First-principles data

r²SCAN predicts that Ag4SiGeTe6 in Cm has a formation energy of -0.09 eV/atom.
r²SCAN+rVV10 gives Ge2SSe2Te in P3m1 a formation energy of -0.12 eV/atom.
PET-OMAD-S (machine-learned potential) gives BeZnSe2 in I-42d a formation energy of -0.74 eV/atom.
optB86b-vdW gives Hf2Pt2ZnHg in C2/m (remark: doubtful: it includes the strain energy of another functional's geometry) a formation energy of -0.75 eV/atom.